Q: What does r2SCAN meta-GGA give for barium tantalum oxide (BaTaO₃) (space group Pm3̄m, No. 221)?
A: The energy of formation is -3.15 eV/atom.

Q: What does r²SCAN+rVV10 give for Ta₂B(001) [I4/mcm] deposited on SrTiO₃(100) [Pm3̄m] (remark: this method failed a lab check: work of separation)?
A: The work of separation is 3.03 J/m².

Q: What does r²SCAN+rVV10 give for PdCu₃(100) [Pm3̄m] deposited on BaO₂(001) [I4/mmm] (remark: this method failed a lab check: work of separation)?
A: The work of separation is 2.05 J/m².

Q: What does r²SCAN+rVV10 with HSE06 band edges give for the ScAl₃N₄(010) [Cm] [wurtzite (11-20)]/Si(111) [Fd3̄m] heterointerface?
A: The valence offset (film less substrate) is -2.59 eV and the conduction offset (film less substrate) is 1.34 eV.

Q: What does r²SCAN+rVV10 give for the Cu₂WS₄/phosphorene vdW heterojunction?
A: The binding energy is 14.4 meV/Å², the spacing is 3.34 Å and the interface dipole is -0.0119 eV.

Task: estimate the r2SCAN meta-GGA result for ZrSiO₄ (space group I4₁/amd, No. 141).
Answer: shear modulus 106 GPa and Young's modulus 276 GPa
In experiments on it, the shear modulus is 109 GPa (zircon, single crystal, 298 K, isotropic average, nonmetamict) and the Young's modulus is 207 GPa (zircon, ceramic, sintered, 5-15% porosity).

Q: What does r²SCAN+rVV10 with HSE06 band edges give for R-3 ZnSnF6(01-12) on P31c Si3N4(10-10)?
A: The valence offset (film less substrate) is -2.34 eV and the conduction offset (film less substrate) is -2.16 eV.

Q: What does r2SCAN meta-GGA give for Ca2Hg (space group Pnma)?
A: The density is 4.98 g/cm³, the energy above competing phases is -11 meV/atom, the cohesive energy is 1.99 eV/atom and the states at Fermi level is 0.81 per eV per atom.

Task: estimate the r²SCAN+rVV10 with HSE06 band edges result for Au(100) [Fm3̄m]/Rb₂PtS₂(011) [Immm] (remark: this method failed a lab check: a barrier's change between two metals on one substrate).
Answer: electron barrier 1.54 eV and hole barrier 0.872 eV

Q: What does HSE06 with r²SCAN's spin-orbit shift give for the HfSe₂/PtTe₂ vdW heterojunction (remark: unreliable, as it has next to no gap)?
A: The calculated lower sheet's gap is 0.646 eV and the calculated upper sheet's gap is 1.13 eV.

Task: estimate the r²SCAN+rVV10 result for TiAl₃(112) [I4/mmm] deposited on YAlO₃(100) [Pnma], lattice match 2 (remark: this method failed a lab check: work of separation).
Answer: work of separation 1.41 J/m²

Task: estimate the r²SCAN+rVV10 result for Fm-3m RbCl(110) on I4/mmm Ba2PbO4(110), fit 2.
Answer: work of separation 0.441 J/m², shortest distance across 2.63 Å and interface dipole -0.669 eV

Q: What does r²SCAN+rVV10 give for NdGa₂(0001) [P6/mmm] deposited on HfZrO₄(001) [P2₁] [ferroelectric hafnia (100)] (remark: this method failed a lab check: work of separation)?
A: The work of separation is 1.96 J/m².

Q: What does r²SCAN+rVV10 give for Cu(111) deposited on B-type pentoxide-type Ta₂O₅(111) (remark: this method failed a lab check: a work of adhesion's change between two substrates)?
A: The work of separation is 0.900 J/m², the work of adhesion (at most twice the metal's surface energy) is 0.900 J/m² and the contact angle is 121 degrees.

Q: What does r²SCAN+rVV10 give for I4/m CsAgO(100) on Pnma SrCaGe(101), fit 2?
A: The work of separation is 0.670 J/m², the shortest distance across is 2.23 Å and the interface dipole is -1.61 eV.

Q: What does r²SCAN+rVV10 with HSE06 band edges give for P63mc BeO(10-10) on P42/mnm GeO2(101)?
A: The valence offset (film less substrate) is -0.370 eV and the conduction offset (film less substrate) is 5.48 eV.

Task: estimate the r2SCAN meta-GGA result for a Rh₂Si/InAs(001) stack.
Answer: interface energy 1.11 J/m²

Q: What does r2SCAN meta-GGA give for AlOF (space group Pnma, No. 62)?
A: The volume is 10.1 Å³/atom.

Task: estimate the r²SCAN+rVV10 result for NbAs(103) [I4₁md] deposited on WC(101̄0) [P6̄m2].
Answer: work of separation 2.43 J/m², shortest distance across 1.91 Å and contact potential -0.554 eV

Task: estimate the r²SCAN+rVV10 with HSE06 band edges result for Zr(101̄1) [P6₃/mmc]/NaRhO₂(101̄4) [R3̄m], lattice match 3 (remark: this method failed a lab check: a barrier's change between two metals on one substrate).
Answer: electron barrier 0.969 eV and hole barrier 2.28 eV

Q: What does r²SCAN+rVV10 give for MoC(101̄1) [P6̄m2] deposited on Li₃N(101̄0) [P6/mmm]?
A: The shortest distance across is 2.02 Å and the interface dipole is 2.98 eV.

Task: estimate the r²SCAN+rVV10 with HSE06 band edges result for VN(100) [Fm3̄m]/BaSnO₃(100) [Pm3̄m] (remark: this method failed a lab check: a barrier's change between two metals on one substrate).
Answer: electron barrier -0.726 eV and hole barrier 3.31 eV

Task: estimate the r²SCAN+rVV10 with HSE06 band edges result for the single-layer WSSe (S side down)/Cu(110) interface (remark: this method failed a lab check: a barrier's change between two contacts, against spectra).
Answer: electron barrier 0.437 eV and hole barrier 1.49 eV

Q: What does r²SCAN+rVV10 give for Cu(001) deposited on rhombohedral trifluoride-type AlF₃(011̄2) (remark: this method failed a lab check: a work of adhesion's change between two substrates)?
A: The work of separation is 0.410 J/m², the work of adhesion (at most twice the metal's surface energy) is 0.407 J/m² and the contact angle is 143 degrees.